{"compound": "YAuSn", "system": "(10-10) film, about 8 Å thick, with Al for the outermost Sn", "method": "GGA-PBE", "calculated band gap [eV]": 0.00}
{"compound": "WMo2Ni2", "space_group": "C2/m", "system": "(100) surface, 11.9 Å film", "method": "GGA-PBE", "calculated band gap [eV]": 0.00}